Relaxed structures from a DFT study of these cases:
- Si2Cl6 adsorbed on a full inhibitor layer of butanethiol (bound by BuSH → C4H9S* + ½ H2; 5.6 per nm²) on bare TiN(100)
- the reaction [C4H9S]* + Si2Cl6 → Cl* + [C4H9S]Si(SiCl3)Cl2 at a full inhibitor layer of butanethiol (bound by BuSH → C4H9S* + ½ H2; 5.6 per nm²) on bare TiN(100)
- the reaction Si2Cl6 → Si(SiCl3)Cl2* + Cl* at a full inhibitor layer of butanethiol (bound by BuSH → C4H9S* + ½ H2; 5.6 per nm²) on bare TiN(100)
- the reaction Si2Cl6 → SiCl3* + SiCl3* at a full inhibitor layer of butanethiol (bound by BuSH → C4H9S* + ½ H2; 5.6 per nm²) on bare TiN(100)
- Si2Cl6 adsorbed on a full inhibitor layer of butanethiol (bound by BuSH → C4H9S* + ½ H2; 5.6 per nm²), less one molecule per cell, on bare TiN(100)
- the reaction Si2Cl6 → Si(SiCl3)Cl2* + Cl* at a full inhibitor layer of butanethiol (bound by BuSH → C4H9S* + ½ H2; 5.6 per nm²), less one molecule per cell, on bare TiN(100)
- the reaction [C4H9S]* + Si2Cl6 → Cl* + [C4H9S]Si(SiCl3)Cl2 at a full inhibitor layer of butanethiol (bound by BuSH → C4H9S* + ½ H2; 5.6 per nm²), less one molecule per cell, on bare TiN(100)
- the reaction Si2Cl6 → SiCl3* + SiCl3* at a full inhibitor layer of butanethiol (bound by BuSH → C4H9S* + ½ H2; 5.6 per nm²), less one molecule per cell, on bare TiN(100)

They can include metastable forms and reference structures, such as a clean host or a free molecule. Learned potentials proposed many of the starting structures, and made any amorphous part.

A slab (C32ClH72N80S8Ti80), relaxed in r2SCAN+rVV10 with the first 80 atoms held:
273
Lattice="13.3585 0 0 0 13.3585 0 0 0 32.5" pbc="T T F"
N 0 0 6
N 6.679 0 6
Ti 4.676 0.668 6
Ti 11.355 0.668 6
N 2.672 1.336 6
N 9.351 1.336 6
Ti 0.668 2.004 6
Ti 7.347 2.004 6
N 5.343 2.672 6
N 12.023 2.672 6
Ti 3.34 3.34 6
Ti 10.019 3.34 6
N 1.336 4.008 6
N 8.015 4.008 6
Ti 6.011 4.676 6
Ti 12.691 4.676 6
N 4.008 5.343 6
N 10.687 5.343 6
Ti 2.004 6.011 6
Ti 8.683 6.011 6
N 0 6.679 6
N 6.679 6.679 6
Ti 4.676 7.347 6
Ti 11.355 7.347 6
N 2.672 8.015 6
N 9.351 8.015 6
Ti 0.668 8.683 6
Ti 7.347 8.683 6
N 5.343 9.351 6
N 12.023 9.351 6
Ti 3.34 10.019 6
Ti 10.019 10.019 6
N 1.336 10.687 6
N 8.015 10.687 6
Ti 6.011 11.355 6
Ti 12.691 11.355 6
N 4.008 12.023 6
N 10.687 12.023 6
Ti 2.004 12.691 6
Ti 8.683 12.691 6
Ti 0 0 8.112
Ti 6.679 0 8.112
N 4.676 0.668 8.112
N 11.355 0.668 8.112
Ti 2.672 1.336 8.112
Ti 9.351 1.336 8.112
N 0.668 2.004 8.112
N 7.347 2.004 8.112
Ti 5.343 2.672 8.112
Ti 12.023 2.672 8.112
N 3.34 3.34 8.112
N 10.019 3.34 8.112
Ti 1.336 4.008 8.112
Ti 8.015 4.008 8.112
N 6.011 4.676 8.112
N 12.691 4.676 8.112
Ti 4.008 5.343 8.112
Ti 10.687 5.343 8.112
N 2.004 6.011 8.112
N 8.683 6.011 8.112
Ti 0 6.679 8.112
Ti 6.679 6.679 8.112
N 4.676 7.347 8.112
N 11.355 7.347 8.112
Ti 2.672 8.015 8.112
Ti 9.351 8.015 8.112
N 0.668 8.683 8.112
N 7.347 8.683 8.112
Ti 5.343 9.351 8.112
Ti 12.023 9.351 8.112
N 3.34 10.019 8.112
N 10.019 10.019 8.112
Ti 1.336 10.687 8.112
Ti 8.015 10.687 8.112
N 6.011 11.355 8.112
N 12.691 11.355 8.112
Ti 4.008 12.023 8.112
Ti 10.687 12.023 8.112
N 2.004 12.691 8.112
N 8.683 12.691 8.112
N 6.69 0.004 10.244
Ti 4.693 0.685 10.218
Ti 11.376 0.674 10.226
N 2.682 1.341 10.239
Ti 0.659 2.003 10.209
Ti 7.353 2.018 10.24
Ti 10.043 3.326 10.232
Ti 5.982 4.649 10.233
Ti 12.662 4.693 10.248
Ti 1.979 6 10.248
Ti 8.699 6.019 10.214
N 6.669 6.676 10.238
Ti 11.332 7.341 10.234
Ti 4.649 7.355 10.213
Ti 0.675 8.688 10.228
Ti 7.334 8.702 10.208
Ti 3.327 10.011 10.23
Ti 10.033 10.018 10.227
Ti 6.015 11.35 10.209
Ti 12.68 11.351 10.236
Ti 2.024 12.673 10.207
Ti 8.694 12.683 10.225
N 9.36 1.33 10.269
N 5.348 2.671 10.264
N 12.034 2.677 10.272
Ti 3.358 3.36 10.256
N 1.325 4.005 10.285
N 8.018 4.012 10.258
N 10.674 5.34 10.274
N 3.992 5.352 10.28
N 13.342 6.688 10.278
N 2.662 8.004 10.271
N 9.338 8.026 10.26
N 12.024 9.343 10.274
N 5.33 9.359 10.256
N 1.331 10.691 10.264
N 8.024 10.683 10.261
N 4.022 12.018 10.262
N 10.69 12.031 10.271
N 0.015 13.345 10.268
Ti 6.693 0.018 12.246
Ti 2.71 1.341 12.227
N 0.723 1.946 12.216
Ti 6.661 6.695 12.214
N 4.711 7.389 12.245
N 0.724 8.718 12.244
N 7.268 8.669 12.249
N 6.075 11.379 12.235
N 2.093 12.71 12.227
N 4.676 0.644 12.319
N 11.444 0.681 12.274
N 7.396 2.004 12.349
N 10.034 3.293 12.314
Ti 8.02 4.006 12.268
N 12.643 4.732 12.333
N 1.912 5.984 12.31
N 8.628 6.048 12.279
N 11.264 7.33 12.294
N 3.279 9.992 12.302
N 10.071 10.055 12.279
N 12.632 11.328 12.299
N 8.635 12.65 12.26
Ti 9.392 1.326 12.389
Ti 12.068 2.666 12.406
N 3.333 3.346 12.427
Ti 1.291 3.999 12.366
N 6.008 4.698 12.356
Ti 3.985 5.347 12.398
Ti 10.636 5.336 12.446
Ti 13.314 6.709 12.389
Ti 2.686 7.98 12.377
Ti 9.333 8.04 12.37
Ti 12.035 9.347 12.379
Ti 5.319 9.4 12.369
Ti 8.027 10.643 12.353
Ti 1.343 10.713 12.375
Ti 4.042 11.999 12.371
Ti 10.669 12.06 12.369
Ti 0.036 13.325 12.383
Ti 5.351 2.681 12.486
S 10.075 0.213 14.546
S 0.032 2.76 14.549
S 3.642 6.703 14.532
S 13.003 8.175 14.518
S 8.861 9.27 14.532
S 4.965 10.833 14.523
S 0.978 12.169 14.482
Cl 9.911 5.075 14.715
S 5.712 2.336 14.802
H 6.736 8.15 14.768
H 7.937 12.473 14.791
H 3.63 1.152 15.134
H 1.484 5.834 15.191
H 2.795 10.004 15.178
H 12.139 11.44 15.181
H 10.843 7.435 15.258
C 7.628 8.251 15.404
C 8.52 13.172 15.406
H 7.949 0.743 15.476
H 3.453 2.882 15.466
H 8.073 7.258 15.524
C 4.109 2.019 15.613
C 2.435 6.006 15.709
C 11.804 7.581 15.747
C 3.745 10.171 15.699
C 13.101 11.594 15.682
H 12.424 4.6 15.78
H 11.478 3.132 15.907
C 12.496 3.524 15.94
H 2.82 5.035 16.035
H 4.116 9.193 16.015
H 0.082 10.618 16.035
H 12.145 6.599 16.084
H 12.462 0.127 16.462
H 1.837 7.889 16.539
H 11.194 9.457 16.586
H 6.697 9.77 16.601
H 3.152 12.049 16.571
H 9.116 11.562 16.704
C 7.222 8.82 16.754
C 8.723 12.581 16.793
C 12.97 12.587 16.827
C 2.249 6.94 16.897
H 5.481 7.571 16.895
C 11.655 8.523 16.927
C 3.546 11.082 16.903
H 6.647 12.063 16.977
C 4.339 1.743 17.092
H 0.612 12.902 17.147
H 4.886 0.8 17.195
C 13.148 3.209 17.273
H 0.78 3.67 17.307
H 3.229 7.164 17.333
H 12.64 8.784 17.332
H 8.12 9.046 17.34
H 9.469 13.17 17.337
H 13.307 2.129 17.366
H 4.516 11.282 17.375
H 2.399 0.906 17.506
H 4.992 2.525 17.498
H 0.361 6.14 17.538
C 6.337 7.845 17.523
H 1.631 10.273 17.453
H 9.853 7.559 17.59
C 7.411 12.58 17.57
H 7.066 0.256 17.67
H 6.892 6.915 17.694
H 11.243 11.644 17.693
H 2.51 2.629 17.774
C 3.054 1.689 17.904
C 2.605 10.449 17.924
C 1.343 6.354 17.972
C 10.8 7.899 18.025
C 12.223 12.004 18.019
H 2.989 9.46 18.194
H 12.101 4.773 18.319
H 1.749 5.389 18.295
H 11.332 3.207 18.421
C 12.308 3.705 18.446
H 11.299 6.997 18.399
H 12.764 11.124 18.388
H 5.314 9.352 18.7
H 11.51 0.538 18.799
H 10.035 9.763 18.827
H 0.766 8.231 18.902
C 5.858 8.416 18.85
H 7.841 10.898 18.87
C 7.533 11.942 18.946
H 2.029 12.273 18.946
C 12.057 13.014 19.144
C 1.183 7.262 19.185
C 10.535 8.857 19.178
C 2.429 11.285 19.181
C 3.325 1.459 19.384
H 5.194 7.722 19.372
H 3.898 0.542 19.54
H 6.701 8.631 19.512
H 6.583 11.969 19.485
H 13.031 13.352 19.508
H 8.276 12.464 19.555
H 2.147 7.448 19.665
H 11.47 9.165 19.654
H 3.386 11.43 19.69
H 3.904 2.285 19.804
C 12.984 3.463 19.788
H 0.59 3.976 19.84
H 13.171 2.397 19.943
H 0.519 6.816 19.928
H 9.905 8.401 19.945
H 1.746 10.806 19.886
H 2.399 1.376 19.958
H 11.512 12.592 19.991
H 12.372 3.818 20.619

A molecule (C4Cl5H9SSi2), relaxed in r2SCAN+rVV10:
21
C4Cl5H9SSi2
C -2.811 0.668 1.314
C -2.158 -0.074 0.157
C -0.923 0.652 -0.366
C -0.253 -0.119 -1.489
S 1.248 0.739 -2.133
H -3.119 1.672 1.013
H -3.696 0.143 1.677
H -2.116 0.772 2.15
H -2.878 -0.204 -0.658
H -1.871 -1.081 0.479
H -1.197 1.65 -0.721
H -0.212 0.801 0.452
H -0.913 -0.216 -2.353
H 0.017 -1.129 -1.175
Si 2.759 -0.406 -1.238
Cl 4.433 -1.345 1.79
Si 2.732 -0.463 1.097
Cl 2.605 1.427 1.853
Cl 1.125 -1.542 1.764
Cl 4.528 0.435 -1.81
Cl 2.7 -2.381 -1.802
